Computed values

Within r²SCAN, RuAl (space group Pm-3m) (relaxed [111] tensile loading at a fixed hydrostatic pressure of 4 GPa, with the pressurized crystal as the stress and strain reference) (remark: run without spin, though a magnetic state lies lower at the highest stress; past the first instability in r2SCAN) is found to have a d(Ru–Al) of the most stretched bond at tensile strain ε = 15% of 2.952 angstrom, a d(Ru–Al) of the most stretched bond at tensile strain ε = 17.5% of 3.016 angstrom, a d(Ru–Al) of the most stretched bond at tensile strain ε = 20% of 3.080 angstrom, a d(Ru–Al) of the most stretched bond at tensile strain ε = 22.5% of 3.144 angstrom, a d(Ru–Al) of the most stretched bond at tensile strain ε = 25% of 3.208 angstrom and a d(Ru–Al) of the most stretched bond at tensile strain ε = 27.5% of 3.272 angstrom.